{"formula": "the gas-phase dissociative ionization e⁻ + ClO3F → ClO3⁺ + F + 2 e⁻", "xc": "PBE0-D3(BJ)//ωB97X-D3(BJ)", "remark": "not checked against measurements", "thermochemical threshold at 0 K [eV]": 13.75}
{"formula": "the gas-phase dissociative electron attachment e⁻ + CoCp(CO)(N2) → CoCp(CO)⁻ + N2", "xc": "r2SCAN-D4//ωB97X-D3(BJ)", "remark": "not checked against measurements; the double hybrid and the other functionals disagree; a ground state's spin is unsure", "thermochemical threshold at 0 K [eV]": -0.30}